ZrSi4C5 [R3m, No. 160] / PW91 (remark: doubtful: it includes the strain energy of another functional's geometry) / formation energy -0.13 eV per atom
Bi-Cu-Sn compound BiCu2Sn [Pmmn, No. 59] / DFT-PBEsol / formation energy 0.16 eV per atom
SrGeAs2 [P3m1, No. 156] / DFT-PBE (remark: doubtful: it includes the strain energy of another functional's geometry) / formation energy -0.16 eV per atom
Na2SrSiS4 [P-42c, No. 112] / WC (remark: doubtful: it includes the strain energy of another functional's geometry) / formation energy -1.20 eV per atom
Cs4Sb3Cl3 [Cm] / DFT (LDA) (remark: doubtful: it includes the strain energy of another functional's geometry) / formation energy -1.11 eV per atom
Cu5S4Se [R3m] / PET-OMat-S (machine-learned potential) / formation energy -0.17 eV per atom
lead zinc sulfide PbZnS2 [P3m1, No. 156] / DFT-PBE / formation energy -0.53 eV per atom
Ni-Cu-Al compound NiCuAl6 [P-6m2, No. 187] / DFT (LDA) / formation energy -0.12 eV per atom
Ti2Si3C5 [P3m1, No. 156] / DFT-r2SCAN / formation energy -0.26 eV per atom
lead tin arsenide PbSnAs2 [R3m, No. 160] / PBE+D3(BJ) / formation energy 0.09 eV per atom
ReVS2Se2 [P3m1, No. 156] / PET-OMat-S (machine-learned potential) (remark: doubtful: it includes the strain energy of another functional's geometry) / formation energy -0.48 eV per atom
Gd3Si2O8Br [Ima2, No. 46] / PBE+U / formation energy -3.55 eV per atom
marcasite iron ditelluride / DFT (LDA) / formation energy -0.16 eV per atom; vs experiment: formation enthalpy = -17.3 kcal/mol (ε, 298 K)
cesium manganese sulfide Cs2MnS2 [Ibam, No. 72] / DFT (LDA) / formation energy -0.95 eV per atom
Ge2SSe [R-3m] / DFT-PBE / formation energy -0.20 eV per atom
In5P2AsSb2 [Cm, No. 8] / PET-OMAD-S (machine-learned potential) / formation energy -0.13 eV per atom
indium gallium phosphide InGa2P3 [P3m1, No. 156] / PET-MAD-S 1.6 (machine-learned potential) / formation energy -0.44 eV per atom
Nd-Co-Bi compound Nd3Co3Bi4 [I-43d, No. 220] / DFT-PBE / formation energy -0.37 eV per atom
SrO2 [I41/amd] / MACE-MPA-0 (machine-learned potential) / formation energy -1.37 eV per atom; vs experiment: SrO2 (I4/mmm): formation enthalpy = -651 kJ/mol
lead silicide PbSi4 [I-4m2, No. 119] / DFT (LDA) (remark: doubtful: it includes the strain energy of another functional's geometry) / formation energy 0.27 eV per atom
gallium mononitride (GaN) / PET-OMAD-S (machine-learned potential) / formation energy -0.61 eV per atom; vs experiment: formation enthalpy = -160 kJ/mol
CuGaSTe [R3m, No. 160] / DFT-PBEsol / formation energy -0.34 eV per atom
Ni-Al compound NiAl5 [C2/m, No. 12] / DFT-PBEsol / formation energy -0.15 eV per atom
ruthenium platinum nickel silicide RuPtNiSi6 [Imm2, No. 44] / DFT-PBEsol / formation energy -0.48 eV per atom